wurtzite AlN (P63mc), Be on Al's site next to Ca on Al's site, charge -1, spin 1/2, about C1 symmetry, nucleus: N with 1 Be at 1.79 Å, 2 Al at 1.90 to 1.92 Å and 1 Ca at 2.21 Å, with the most spin
functional: PBEsol on HSE06 geometries
isotropic ¹⁴N hyperfine coupling a: 20.8 MHz
axial ¹⁴N hyperfine coupling b (A∥ = a + 2b): 28.5 MHz
quadrupole coupling eQVzz/h of ¹⁴N: 3.79 MHz
net spin on the atom (in its Voronoi cell): 0.605 electrons